First-principles data

The Ru_Cu-C_i pair in Cu (No. 225) (108-site supercell, pair separation 3.10 Å, 3 common host neighbors, C coordinated by 6 Cu) was studied in r2SCAN, where its minimum C-Cu distance equals 1.90 Å.